formula & space group & functional & result \\
\hline
CaNi2Zn4 & I4/mmm & r2SCAN meta-GGA & interband ε2 at 0.5 eV 80; interband ε2 at 0.75 eV 40; interband ε2 at 1 eV 28; interband ε2 at 1.25 eV 19; interband ε2 at 1.5 eV 15; interband ε2 at 2 eV 12 \\
intermetallic Ba2AuZn7 & P-4m2 & r2SCAN meta-GGA & interband ε2 at 3 eV 6.2; interband ε2 at 5 eV 4.7 \\
Ba2GaSbN & P21/m & r²SCAN+rVV10 & interband ε2 at 3 eV 8.4; interband ε2 at 5 eV 7.1 \\
LaPtGaSi (lanthanum platinum gallium silicide) & Cmcm & r2SCAN meta-GGA & interband ε2 at 3 eV 10; interband ε2 at 5 eV 8.5 \\
intermetallic Sr2PtAg & P4/mmm & r2SCAN meta-GGA & interband ε2 at 0.5 eV 7.0; interband ε2 at 0.75 eV 2.5; interband ε2 at 1 eV 3.1; interband ε2 at 1.25 eV 5.4; interband ε2 at 1.5 eV 13; interband ε2 at 2 eV 17 \\
Ba3Rh4Ge16 (barium rhodium germanide) & I4/mmm & r2SCAN meta-GGA & interband ε2 at 3 eV 15; interband ε2 at 5 eV 9.1 \\
intermetallic Y5Zn4Ga & P4/mmm & r2SCAN meta-GGA & interband ε2 at 3 eV 14; interband ε2 at 5 eV 5.0 \\
intermetallic Ba3Mg2Zn4 & C2/m & r2SCAN meta-GGA & interband ε2 at 0.5 eV 83; interband ε2 at 0.75 eV 60; interband ε2 at 1 eV 47; interband ε2 at 1.25 eV 26; interband ε2 at 1.5 eV 18; interband ε2 at 2 eV 9.8 \\
Ba2MgPd3Sb4 (barium magnesium palladium antimonide) & P-4m2 & r²SCAN+rVV10 & interband ε2 at 0.5 eV 63; interband ε2 at 0.75 eV 31; interband ε2 at 1 eV 22; interband ε2 at 1.25 eV 13; interband ε2 at 1.5 eV 7.7; interband ε2 at 2 eV 5.6 \\
CaYIn4O8 & R3m & r2SCAN meta-GGA & interband ε2 at 3 eV 0.34; interband ε2 at 5 eV 0.88 \\
Sr3Mg4Ag4 & Immm & r2SCAN meta-GGA & interband ε2 at 3 eV 4.1; interband ε2 at 5 eV 2.0 \\
BaMgAs2 & I4/mmm & r²SCAN+rVV10 & interband ε2 at 0.5 eV 12; interband ε2 at 0.75 eV 6.2; interband ε2 at 1 eV 2.0; interband ε2 at 1.25 eV 1.3; interband ε2 at 1.5 eV 1.1; interband ε2 at 2 eV 1.1 \\
Ir2CuSi & Fm-3m & r2SCAN meta-GGA & interband ε2 at 3 eV 10; interband ε2 at 5 eV 9.8 \\
La2Ir4Ge3Sb & P-4m2 & r2SCAN meta-GGA & interband ε2 at 0.5 eV 28; interband ε2 at 0.75 eV 40; interband ε2 at 1 eV 32; interband ε2 at 1.25 eV 33; interband ε2 at 1.5 eV 24; interband ε2 at 2 eV 15 \\
Sr2Au2Sb (strontium gold antimonide) & C2/m & r²SCAN+rVV10 & interband ε2 at 0.5 eV 14; interband ε2 at 0.75 eV 11; interband ε2 at 1 eV 10; interband ε2 at 1.25 eV 16; interband ε2 at 1.5 eV 14; interband ε2 at 2 eV 13 \\
intermetallic Y2PtAu3 & Pmm2 & r2SCAN meta-GGA & interband ε2 at 0.5 eV 56; interband ε2 at 0.75 eV 38; interband ε2 at 1 eV 28; interband ε2 at 1.25 eV 20; interband ε2 at 1.5 eV 14; interband ε2 at 2 eV 8.8 \\